DFT results

We ran r²SCAN on intermetallic Ti3Mn (Cmcm) and found that its net moment is 0.29 μB/atom. When Pd4AuB (palladium gold boride) (C2/c) is calculated with r²SCAN, the states at Fermi level with spin-orbit coupling is 0.31 per eV per atom. We ran r²SCAN on La2Pd3Zn2 (Cmcm) and found that its mean Bader charge (La) is 1.52 e, its mean Bader charge (Pd) is -1.03 e and its mean Bader charge (Zn) is 0.02 e. When ZrCo2B2 (zirconium cobalt boride) (I4/mmm) is calculated with r²SCAN, the shear modulus is 172 GPa, the Young's modulus is 417 GPa, the Poisson ratio is 0.21, the density is 7.50 g/cm³, the hydrostatic bulk modulus is 242 GPa and the universal anisotropy index is 0.37. We ran r²SCAN on intermetallic LaHfGa (P4/nmm) and found that its sizes of spin moments (with spin-orbit coupling, La) is 0.18 μB. We ran r²SCAN on Sc8GaS4 (scandium gallium sulfide) (I4/m) and found that its electrons per atom (filled shells, Sc 3d) is 1.9, its band centre from the Fermi level (filled shells, Sc 3d) is -1.95 eV, its electrons per atom (filled shells, Ga 4s) is 1.3, its band centre from the Fermi level (filled shells, Ga 4s) is -6.23 eV, its electrons per atom (filled shells, Ga 4p) is 2.7 and its band centre from the Fermi level (filled shells, Ga 4p) is -1.89 eV. We ran r²SCAN on SrPdAsO6 (P312) and found that its permittivity at 633 nm (ε1) is 4.5 and its permittivity at 633 nm (ε2) is 0.56. We ran r²SCAN on Ca2NiP2 (calcium nickel phosphide) (C2/m) and found that its permittivity at 633 nm (ε1) is 6.0 and its permittivity at 633 nm (ε2) is 10.